Simulation summary

Formula, Space group, System, Theory, Result
tetragonal TlS, I4/mcm, (110) surface, r²SCAN+rVV10, ionization potential (IP) 4.69 eV
monoclinic Cd1 Cu2 S2 Se2 Si1, C2, "temperature: 600, carriers: holes, doping: 19", r²SCAN, AMSET peak σS² along the most favorable axis divided by σS² along the least favorable axis at equal p-type doping and 600 K 1.4; maximum p-type thermoelectric figure of merit at 600 K (assumed κL) 0.73; hole deformation potential 1.2 eV; high-frequency dielectric constant used as input to AMSET 7.6; static relative permittivity supplied to AMSET 10.3; effective PO phonon energy ħω_PO 25 meV
Zn3Zr2O7, Cmc21, -, "an optimally tuned hybrid (PBE-based, with a spin-orbit correction)", computed direct–fundamental bandgap difference (optimally tuned hybrid functional) 0.00 eV
orthorhombic Ag2 Cd1 S4 Si1, Pmn2_1, -, r²SCAN, volume per atom 22.2 A^3/atom
monoclinic In1 O4 W1, P2/c, -, r²SCAN, shear modulus 62 GPa; Young's modulus (Y) 163 GPa
orthorhombic C1 Ga1 Hf2 Zr1, Cmcm, -, "the bands' velocities (r²SCAN, with PBEsol's spin-orbit correction)", "bare plasma frequency from the r2SCAN functional, after any correction for spin-orbit effects 4.06 eV"
cubic In3 Nb12 Ta1, Fm-3, -, r²SCAN, shear modulus 65 GPa; Young's modulus (Y) 172 GPa
orthorhombic Ag4 Au4 Ba3(107) surface, Immm, -, r²SCAN, E_vac − EF 3.12 eV